Calculated properties

α-GaN, substitutional Mg on the Ga site adjacent to substitutional Fe on the Ga site, charge -1, spin 5/2, about Cs symmetry, nucleus: Fe with 4 N at 1.92 to 1.98 Å, part of the defect and with the most spin by HSE06 hybrid DFT (remark: transition-metal guests' couplings missed their lab check; the orbital term is left out, and may be large) => principal ⁵⁷Fe hyperfine value (smallest in size) -15.1 MHz, principal ⁵⁷Fe hyperfine value (middle in size) -15.2 MHz, principal ⁵⁷Fe hyperfine value (largest in size) -15.6 MHz, core-polarization part of the isotropic ⁵⁷Fe hyperfine coupling -27.2 MHz
octafluorocyclobutane adsorbed on fluorinated anatase TiO2(101), with 5.2 terminal F and 5.2 bridging F per nm², coverage 0.86 per nm², intact by rev-vdW-DF2//r2SCAN+rVV10 (remark: not checked against measurements) => adsorption energy (negative if bound) -0.23 eV
diamond cubic Si, substitutional Zn adjacent to substitutional S, charge +1, spin 1/2, about Cs symmetry, nucleus: Si with 4 Si at 2.35 to 2.36 Å, 3.81 Å from the atom with the most spin, mean of 2 alike, the lower in isotropic coupling's size of 2 such by r2SCAN on HSE06 geometries (remark: probably depends on the cell's size; the isotropic part lacks core polarization) => isotropic ²⁹Si hyperfine coupling a -5.07 MHz, axial ²⁹Si hyperfine coupling b (A∥ = a + 2b) -2.25 MHz
SrO-terminated, hydroxylated and reconstructed tetragonal SrTiO3(001) surface with two-Sr-bridging OH and lattice OH, after uptake of 5.0 HCl per nm², reaction HCl(g) → HCl(surface, split or whole), 1.21 nm² cell by RPA@PBEsol//r2SCAN+rVV10 (remark: not checked against measurements; a rebuilt layer, which a real surface needn't reach) => mean reaction energy (from zero up to this coverage) -1.60 eV
Ir adatom on single-layer 1T-HfSe2 by transition-state theory on HSE06//r2SCAN+rVV10 (remark: the same calculation in r2SCAN+rVV10 missed its lab check on barriers; the prefactor is assumed, and may be tenfold off) => rate per path of hopping in the easiest direction (25 °C) 3.5e+06 s⁻¹, rate per path of hopping in the easiest direction (100 °C) 7.8e+07 s⁻¹, rate per path of hopping in the easiest direction (250 °C) 3e+09 s⁻¹, rate per path of hopping in the easiest direction (400 °C) 2.4e+10 s⁻¹
4H-SiC, substitutional vanadium on the Si site adjacent to substitutional S on the C site, 4H polytype, charge +2, spin 1/2, on the quasi-cubic site of C and the quasi-cubic site of Si, about Cs symmetry, nucleus: C with 4 Si at 1.86 to 1.89 Å, 4.01 Å from the atom with the most spin, mean of 2 alike by r2SCAN on HSE06 geometries => net spin on the atom (in its Voronoi cell) 0.010 electrons
bare Rh(111) surface, C atom (bonded to 3 H and C; one of 2 alike) of intact adsorbed iPrOH, coverage 1.01 per nm² by r2SCAN ΔSCF on r2SCAN+rVV10 geometries (remark: not checked against measurements) => core-level C 1s binding-energy shift (relative to C bonded to 3 H and C in gaseous iPrOH, a mean over 2 such atoms, after adding the adsorbate-free surface's work function) -0.95 eV, initial-state part of the C 1s shift (relative to C bonded to 3 H and C in gaseous iPrOH, a mean over 2 such atoms, after adding the adsorbate-free surface's work function) 1.21 eV, final-state (screening) part of the C 1s shift (relative to C bonded to 3 H and C in gaseous iPrOH, a mean over 2 such atoms, after adding the adsorbate-free surface's work function) -2.16 eV
alpha-cristobalite SiO2 (101) surface carrying 4.9 × 10¹⁴ single silanols/cm², band of the Hf-C stretch of CH3 bonded to Hf (mixed with the torsion of OH bonded to Si; one mode per cell) at the reacting site after the step O-H* + HfCp2Me2 → O-Hf(C5H5)2Me* + CH4, 1.6 nm² cell by rev-vdW-DF2 (remark: the product may have lower forms) => mean length of the stretching bonds 2.274 Å
amorphous indium gallium zinc oxide with an atomic ratio of In:Ga:Zn = 1:1:4, Zn atom (bonded to 4 O; 2.60 Å from the defect) at interstitial H (charge -1; as a hydroxyl; nearest metals Zn at 2.3 Å, Zn at 2.5 Å, Zn at 2.5 Å, Zn at 2.6 Å and Ga at 2.9 Å) by HSE06 on r2SCAN geometries (remark: such values missed their lab check; a learned potential made the glass; it may ionize in a larger cell; metals trap two of the electrons, and in HSE06 such forms are almost never as stable as charge +1; includes a lasting rearrangement of the glass) => quadrupole coupling C_Q of ⁶⁷Zn -16.9 MHz
Si3N4/Al0.25Ga0.75N structure with polar interfaces, N dangling bond (backed by two Si and one Al) with Se in place of the N (charge 0; 1.4 Å into the amorphous Si3N4 from the interface at the metal face (0001) of Al0.25Ga0.75N; nearest its centre are Se at 0.0 Å, Si at 2.3 Å and Si at 2.3 Å) in a stack by PBEsol on HSE06 geometries (remark: atoms' shifts narrowly missed their lab check; one small model of the interface) => initial-state N 1s binding-energy shift caused by the defect (one atom 3.5 Å from the defect's centre) -0.05 eV
zincblende GaP, substitutional Zr on the Ga site, charge -1, spin 1, about Td symmetry, nucleus: P with 4 Ga at 2.35 to 2.36 Å, 5.98 Å from the atom with the most spin, mean of 12 alike by r2SCAN on HSE06 geometries => net spin on the atom (in its Voronoi cell) 0.008 electrons
unsupported (100) thin film of polar orthorhombic HfO2 (space group Pmn21) with a thickness of 8 metal-atom layers, indexed on a 3.4 × 5.1 × 3.8 Å cell, with 2 H2O taken up on each face per 39 Å² cell by r2SCAN+rVV10 (remark: not checked against measurements) => mean bond length in cation layer 1 (counted from the surface, mean of both faces) 2.077 Å, mean bond length in cation layer 2 (counted from the surface, mean of both faces) 2.131 Å, mean bond length in cation layer 3 (counted from the surface, mean of both faces) 2.131 Å, mean bond length in cation layer 4 (counted from the surface, mean of both faces) 2.128 Å
the gas-phase protolysis Pt(MeCp)(CH3)2I + HI → Pt(MeCp)(CH3)I2 + CH4 by transition-state theory with Eckart tunneling on ωB97M-V//ωB97X-D3(BJ) (remark: this method missed its lab check on rates) => log10 of the reaction probability per collision (100 °C, high-pressure limit) -19.3, log10 of the reaction probability per collision (200 °C, high-pressure limit) -16.3, log10 of the reaction probability per collision (300 °C, high-pressure limit) -14.3, log10 of the reaction probability per collision (400 °C, high-pressure limit) -12.9
monoclinic Ga2O3, substitutional Re on the Ga site, charge +1, spin 3/2, on the Ga site with 6 O at a mean 2.00 Å, about Cs symmetry, nucleus: Ga with 4 O at 1.82 to 1.89 Å, 3.37 Å from the atom with the most spin by HSE06 hybrid DFT (remark: the isotropic part lacks core polarization) => isotropic ⁶⁹Ga hyperfine coupling a 16.4 MHz, axial ⁶⁹Ga hyperfine coupling b (A∥ = a + 2b) 1.09 MHz
Os in P63/mmc, #194, in tension along [10-10], other stresses relaxed by r2SCAN meta-GGA (remark: past the first instability in r2SCAN) => stiffness of the softest long-wavelength acoustic wave (at 15% tensile strain) 27.6 GPa
pristine Ir(111) surface, reaction NH2* → NH* + H* (ligand's decomposition on a metal; following NH3 → NH2* + H), 1.02 nm² cell by r2SCAN+rVV10 => zero-point correction to the activation barrier -0.19 eV, zero-point correction to the reaction energy -0.14 eV
fluorinated bixbyite In2O3(111), with 3.4 F per nm², ligand transfer F* + Al(CH3)3 → CH3* + AlF(CH3)2, which hands CH3 to a top In atom (originally bonded to 3 O and 3 F; already with 2 CH3 in place of as many F; already 2.7 Å from its original site), 1.78 nm² cell by transition-state theory on rev-vdW-DF2//r2SCAN+rVV10 (remark: r2SCAN+rVV10 missed its lab check on barriers; a higher saddle may lie on the way; the products lie above the transition state; the reagent may bind far more strongly at the surface's O) => log10 of the rate constant of crossing the barrier in s⁻¹ (from the adsorbed state, 150 °C) 5.3, log10 of the rate constant of crossing the barrier in s⁻¹ (from the adsorbed state, 250 °C) 6.8, log10 of the rate constant of crossing the barrier in s⁻¹ (from the adsorbed state, 350 °C) 7.8
amorphous indium gallium zinc oxide with an atomic ratio of In:Ga:Zn = 1:3:6, Zn atom (bonded to 4 O; 3.15 Å from the defect) at an O vacancy (charge 0; the missing O was bonded to 4 Zn; nearest metals Zn at 1.6 Å, Zn at 1.8 Å, Zn at 1.8 Å, Zn at 2.9 Å and Zn at 3.1 Å) by r2SCAN meta-GGA (remark: not checked against measurements; a learned potential made the glass; with the core hole its sign may differ) => initial-state Zn 1s binding-energy shift (relative to its element's mean in the defect-free film) 0.10 eV, initial-state Zn 1s binding-energy shift (relative to the same atom without the defect) -0.19 eV
Al(C2H5)2(hfac) adsorbed on Al/Cu-terminated η2-CuAl(001) (axes b < c < a), hfac: hexafluoroacetylacetonate by detailed balance with unit sticking on rev-vdW-DF2 (remark: this method missed its lab check on binding energies) => log10 of the desorption rate constant in s⁻¹ (200 °C) -10.0, log10 of the desorption rate constant in s⁻¹ (300 °C) -4.7, log10 of the desorption rate constant in s⁻¹ (400 °C) -1.1
amorphous indium gallium zinc oxide with an atomic ratio of In:Ga:Zn = 1:4:1, O atom (of a hydroxyl; neighbours Ga at 1.92 Å (which has 5 O), Zn at 2.17 Å (5 O), Zn at 2.31 Å (5 O); H at 0.984 Å; 0.98 Å from the defect) at interstitial H (charge -1; as a hydroxyl; nearest metals Ga at 2.5 Å, Zn at 2.5 Å, Ga at 2.5 Å, Ga at 2.5 Å and Ga at 2.7 Å) by HSE06 on r2SCAN geometries (remark: such values missed their lab check; a learned potential made the glass; metals trap two of the electrons, and in HSE06 such forms are almost never as stable as charge +1; includes a lasting rearrangement of the glass) => quadrupole coupling C_Q of ¹⁷O -3.84 MHz, field-gradient asymmetry η 0.77
gas-phase dissociative ionization e⁻ + Hf(OMe)4(py) → Hf(OMe)3(py)⁺ + OCH3 + 2 e⁻, py: pyridine by PBE0-D3(BJ)//ωB97X-D3(BJ) (remark: not checked against measurements) => thermochemical threshold energy at 0 K 8.64 eV
H-covered Si0.5Ge0.5(100) surface (2×1, 1 H on each dimer atom), etch step (*Ge)(*Si)GeH2 + H(g) → (*Ge)GeH3 + *Si• (H• breaking the Ge-Si back bond, from the Ge side; once the site has reacted with 1 H2), at a site with one Ge that starts bonded to H at 1.53, H at 1.54, Si at 2.39 and Ge at 2.43 Å, whose 2.39 Å bond breaks, 1.22 nm² cell by RPBE//r2SCAN+rVV10 (remark: not checked against measurements; one random arrangement of the alloy) => reaction energy (from the separated reactants to the product) -0.89 eV
interstitial H in amorphous Ga-Zn oxide (Ga:Zn = 1:5), 150-atom sample no. 6 by r2SCAN + transition-state theory (remark: a learned potential made the glass; the activation energy is too high, to judge by measurements) => log10 of the diffusivity's Arrhenius prefactor in cm²/s (charge +1, 100 to 400 °C) -1.9
an adlayer of atomic N on Si/Ti-terminated Ti5Si3(0001), 1.44 nm² cell by rev-vdW-DF2 (remark: not checked against measurements) => mean formation energy per adsorbate (2.1 per nm², against N2(g)) -4.36 eV, mean formation energy per adsorbate (4.2 per nm², against N2(g)) -3.05 eV
diamond-cubic Ge in Fd-3m, #227, substitutional S adjacent to substitutional C, at the measured lattice, charge +1, spin 1/2, about C3v symmetry, nucleus: Ge with 4 Ge at 2.44 to 2.45 Å, 6.37 Å from the atom with the most spin, mean of 3 alike by PBEsol on HSE06 geometries (remark: the isotropic part lacks core polarization) => isotropic ⁷³Ge hyperfine coupling a -1.04 MHz, axial ⁷³Ge hyperfine coupling b (A∥ = a + 2b) -0.58 MHz
cubic SrTiO3 (Pm-3m) with Sb on 6.25% of the Ti sites (1.0×10²¹ cm⁻³), periodic array of neutral dopants, at the undoped r2SCAN lattice, site symmetry m-3m by r2SCAN meta-GGA (remark: not checked against measurements; forms that distort the whole host were lower) => mean nearest-neighbor distance of Sb 1.953 Å, displacement of Sb from the lattice site 0.00 Å, mean nearest-neighbor distance of the replaced atom in the undoped host 1.953 Å
reaction cyclo[C(CHCH2)CHCHCHCH]* → cyclo[C(CCH2)CHCHCHCH]* + H* on Ru/Si-terminated CsCl-type RuSi(110) precovered with 14.4 Si per nm², 0.97 nm² cell by optB88-vdW//rev-vdW-DF2 (remark: not checked against measurements; the surface itself rearranges; the layer rearranges into a higher form than its reference, and a lower one may exist) => reaction energy (each species adsorbed separately) 0.23 eV
reaction MoCp2Cl2* → MoCp2Cl* + Cl* on Mo(110) precovered with 11.4 Si per nm², 1.75 nm² cell by harmonic transition-state theory on RPBE//rev-vdW-DF2 (remark: may be too fast, as any rise to the separated fragments isn't counted) => log10 of the reaction probability per collision from the gas (300 °C) -6.7
β-Si3N4(0001) surface with 6.0 OH groups and 6.0 NH groups per nm², etch step (*N)2SiF2 + HF(g) + H2O(g) → (*N)SiF3 + *NH + H2O(g) (HF breaking the Si-N back bond, with H2O as the proton's relay; once the site has reacted with 1 HF; the site also has a dative bond to *NH2), 1.50 nm² cell by RPBE//r2SCAN+rVV10 (remark: not checked against measurements; the surface is metastable, as it has a lower form) => co-adsorption energy of both molecules before reaction (negative if bound) -0.88 eV, reaction energy (from the separated reactants to the separated products) 0.11 eV, reaction energy (from the separated reactants to the adsorbed products, before desorption) -0.08 eV
CaF2 in Fm-3m, #225, substitutional Ga on the Ca site by HSE06 hybrid DFT => distance from the Ga atom to its nearest neighbour, F (charge -3) 2.42 Å, displacement of the Ga atom from the lattice site (charge -3) 0.81 Å
ligand-exchange pathway from BCl(CH2CH3)2 + Zn(C2H5)2 to B(CH2CH3)3 + Zn(C2H5)Cl in the gas phase by ωB97M-V//ωB97X-D3(BJ) (remark: not checked against measurements) => activation enthalpy at 298 K (from separated reactants, singlet path) 2.3 kJ/mol
RuAl film grown by thermal ALD from sequential Ru3(CO)12 and Al(C2H5)3 exposures, in that order, on Al/Ru-terminated RuAl(110), doses: 10 Pa for 2 s then 100 Pa for 10 s, with 5 s purges by a mean-field microkinetic model on rev-vdW-DF2 (worse than guessing on published processes) (remark: this model missed its lab check; growth from the precursor alone may be false; the model has no sink for the precursor's carbon, so any that stays limits growth; by-products leave only because the model's crowding weakens their binding; unlimited, CVD-like growth from an endless supply of gas, off the film's composition, with solid C favoured) => net Al growth per cycle (200 °C) 24 atoms/nm², net Ru growth per cycle (200 °C) 11 atoms/nm², net Al growth per cycle (300 °C) 4500 atoms/nm², net Ru growth per cycle (300 °C) 2900 atoms/nm²